Calculated properties

scalar-relativistic r2SCAN predicts that a pair of neutral Li and Y atoms in vacuum (lowest-energy electronic state found) has an energy of the second-lowest electron configuration found relative to the lowest at r = 1.4 Å of 0.74 eV, an energy of the second-lowest electron configuration found relative to the lowest at r = 1.5 Å of 0.69 eV, an energy of the second-lowest electron configuration found relative to the lowest at r = 1.6 Å of 0.67 eV, an energy of the second-lowest electron configuration found relative to the lowest at r = 1.8 Å of 0.67 eV, an energy of the second-lowest electron configuration found relative to the lowest at r = 2 Å of 0.75 eV and an energy of the second-lowest electron configuration found relative to the lowest at r = 2.2 Å of 0.65 eV.